At the r²SCAN+rVV10 level, Nb-terminated Nb$_2$AlC(0001) (211 MAX structure) with an Al$_3$Sc(111) overlayer shows an ideal work of separation of 3.91 J/m^2, a work of adhesion W$_{ad}$ (at most 2γ_metal) of 3.00 J/m^2, an equilibrium contact angle of 0 ° and a vertical distance across the interface of 2.41 angstrom.
At the r²SCAN+rVV10 level, PbTiO$_3$(100) [Pm$\bar{3}$m]/TiO$_2$(112) [I4$_1$/amd] shows an ideal work of separation of 0.944 J/m^2, a minimum interfacial distance of 2.12 angstrom and a potential step due to the interface dipole of 0.545 eV.
According to r²SCAN+rVV10, Cmc21 Ge2ON2(110) on Pna21 MgSiN2(010) has an ideal work of separation of 4.00 J/m^2, a minimum interfacial distance of 1.79 angstrom and a potential step due to the interface dipole of -0.0306 eV.
At the r²SCAN+rVV10 level, ZrO$_2$(100) [Pca2$_1$]/BiVO$_4$(010) [C2/c] shows an ideal work of separation of 2.21 J/m^2, a minimum interfacial distance of 2.26 angstrom and a potential step due to the interface dipole of -0.140 eV.
According to r²SCAN+rVV10, HfO$_2$(100) [Pca2$_1$]/CaMoO$_4$(001) [I4$_1$/a] has an ideal work of separation of 2.18 J/m^2, a minimum interfacial distance of 2.24 angstrom and a potential step due to the interface dipole of 0.663 eV.
According to r²SCAN+rVV10, Ru$_2$B$_3$(10$\bar{1}$2) [P6$_3$/mmc]/ScAlN$_2$(010) [Pmc2$_1$] [wurtzite (10-10)] (remark: this method failed a lab check: work of separation) has an ideal work of separation of 2.86 J/m^2.
At the r²SCAN+rVV10 level, W$_5$Si$_3$(100) [I4/mcm]/TaN(100) [Fm$\bar{3}$m] shows an ideal work of separation of 2.27 J/m^2, a minimum interfacial distance of 2.08 angstrom and a contact potential difference Φ(film) − Φ(substrate) of 1.39 eV.
According to r²SCAN+rVV10, YZn(100) [Pm$\bar{3}$m]/ZrMo$_2$(100) [Fd$\bar{3}$m], coincidence cell 2 has an ideal work of separation of 3.84 J/m^2, a minimum interfacial distance of 2.51 angstrom and a contact potential difference Φ(film) − Φ(substrate) of 0.402 eV.
At the r²SCAN+rVV10 level, ZrTe$_2$(0001) [P$\bar{3}$m1]/Cu(100) [Fm$\bar{3}$m], coincidence cell 3 shows an ideal work of separation of 1.15 J/m^2, a minimum interfacial distance of 2.52 angstrom and a contact potential difference Φ(film) − Φ(substrate) of 0.381 eV.
At the r²SCAN+rVV10 level, P42/nmc HfO2(001) on P63mc ZnO(10-10) shows an ideal work of separation of 1.87 J/m^2, a minimum interfacial distance of 1.95 angstrom and a potential step due to the interface dipole of 0.816 eV.
According to r²SCAN+rVV10, Fd-3m Ca2Ta2O7(110) on P21/m HfS3(001) has an ideal work of separation of 0.310 J/m^2, a minimum interfacial distance of 2.88 angstrom and a potential step due to the interface dipole of 0.185 eV.
At the r²SCAN+rVV10 level, Sr$_2$TiO$_4$(001) [I4/mmm]/PbSe(100) [Fm$\bar{3}$m] shows an ideal work of separation of 0.566 J/m^2, a minimum interfacial distance of 2.26 angstrom and a potential step due to the interface dipole of -1.28 eV.
At the r²SCAN+rVV10 level, Pt(111) [Fm$\bar{3}$m]/Bi$_3$Se$_4$(0001) [R$\bar{3}$m], coincidence cell 2 shows an ideal work of separation of 2.24 J/m^2, a minimum interfacial distance of 2.43 angstrom and a contact potential difference Φ(film) − Φ(substrate) of 0.996 eV.
According to r²SCAN+rVV10, P21/c LaVO4(011) on I-42d CuGaSe2(101) has an ideal work of separation of 0.561 J/m^2, a minimum interfacial distance of 1.92 angstrom and a potential step due to the interface dipole of -0.686 eV.
According to r²SCAN+rVV10, Ca$_3$Ti$_2$O$_7$(110) [Cmc2$_1$]/InGaN$_2$(010) [Pmc2$_1$] [wurtzite (10-10)] has an ideal work of separation of 1.51 J/m^2, a minimum interfacial distance of 1.90 angstrom and a potential step due to the interface dipole of -1.51 eV.
At the r²SCAN+rVV10 level, Dy$_2$O$_3$(110) [Ia$\bar{3}$]/CdF$_2$(110) [Fm$\bar{3}$m] shows an ideal work of separation of 2.30 J/m^2, a minimum interfacial distance of 2.15 angstrom and a potential step due to the interface dipole of -0.690 eV.
At the r²SCAN+rVV10 level, V$_2$GaC(0001) [P6$_3$/mmc]/BeS(110) [F$\bar{4}$3m] (remark: this method failed a lab check: work of separation) shows an ideal work of separation of 2.14 J/m^2.
At the r²SCAN+rVV10 level, I41/amd NbBO4(100) on F-43m GaAs(110) shows an ideal work of separation of 1.20 J/m^2, a minimum interfacial distance of 1.92 angstrom and a potential step due to the interface dipole of 0.258 eV.
At the r²SCAN+rVV10 level, P-3m1 SrMg2Sb2(0001) on R-3c Al2O3(0001) shows an ideal work of separation of 2.18 J/m^2, a minimum interfacial distance of 2.23 angstrom and a potential step due to the interface dipole of 0.972 eV.
At the r²SCAN+rVV10 level, Al(110) [Fm$\bar{3}$m]/KBr(110) [Fm$\bar{3}$m], coincidence cell 3 (remark: this method failed a lab check: work of separation) shows an ideal work of separation of 0.289 J/m^2.
At the r²SCAN+rVV10 level, P-6m2 NbN(10-11) on Cmcm Pd3Te2(010) shows an ideal work of separation of 2.94 J/m^2, a minimum interfacial distance of 2.12 angstrom and a contact potential difference Φ(film) − Φ(substrate) of -1.00 eV.
At the r²SCAN+rVV10 level, TmIn$_3$(100) [Pm$\bar{3}$m]/RbH(100) [Fm$\bar{3}$m] (remark: this method failed a lab check: work of separation) shows an ideal work of separation of 0.690 J/m^2.
According to r²SCAN+rVV10, MgTe$_2$O$_5$(110) [Pbcn]/TiO$_2$(110) [P4$_2$/mnm] has an ideal work of separation of 0.692 J/m^2, a minimum interfacial distance of 1.95 angstrom and a potential step due to the interface dipole of -0.501 eV.
At the r²SCAN+rVV10 level, Zn(0001) on MgWO4(010) (wolframite structure) (remark: this method failed a lab check: a work of adhesion's change between two substrates) shows an ideal work of separation of 0.430 J/m^2, a work of adhesion W$_{ad}$ (at most 2γ_metal) of 0.425 J/m^2 and an equilibrium contact angle of 105 °.
According to r²SCAN+rVV10, VB(111) [Cmcm]/CaF$_2$(111) [Fm$\bar{3}$m] (remark: this method failed a lab check: work of separation) has an ideal work of separation of 0.860 J/m^2.
According to r²SCAN+rVV10, two-layer InTe (remark: this method failed a lab check: work of separation) has a W$_{sep}$ of 0.230 J/m^2.
At the r²SCAN+rVV10 level, CoAl(111) [Pm$\bar{3}$m]/Cu$_3$Au(111) [Pm$\bar{3}$m] shows an ideal work of separation of 3.40 J/m^2, a minimum interfacial distance of 2.31 angstrom and a contact potential difference Φ(film) − Φ(substrate) of -0.501 eV.
At the r²SCAN+rVV10 level, Fm-3m Co(100) on P4mm BaTiO3(100) (remark: this method failed a lab check: work of separation) shows an ideal work of separation of 1.99 J/m^2.
According to r²SCAN+rVV10, ScRh$_3$(100) [Pm$\bar{3}$m]/NdGa$_2$(10$\bar{1}$2) [P6/mmm] has an ideal work of separation of 3.69 J/m^2, a minimum interfacial distance of 2.42 angstrom and a contact potential difference Φ(film) − Φ(substrate) of 0.704 eV.
At the r²SCAN+rVV10 level, Sn-terminated Ti$_2$SnC(0001) (211 MAX structure) with an In(101) overlayer shows an ideal work of separation of 1.43 J/m^2, a work of adhesion W$_{ad}$ (at most 2γ_metal) of 1.03 J/m^2, an equilibrium contact angle of 0 ° and a vertical distance across the interface of 2.80 angstrom.
According to r²SCAN+rVV10, BaAgP(10$\bar{1}$0) [P6$_3$/mmc]/ScNiSb(110) [F$\bar{4}$3m], coincidence cell 2 has an ideal work of separation of 1.19 J/m^2, a minimum interfacial distance of 2.53 angstrom and a potential step due to the interface dipole of -0.464 eV.
According to r²SCAN+rVV10, Cu(111) [Fm$\bar{3}$m]/ZnTiO$_3$(0001) [R$\bar{3}$] (remark: this method failed a lab check: work of separation) has an ideal work of separation of 1.09 J/m^2.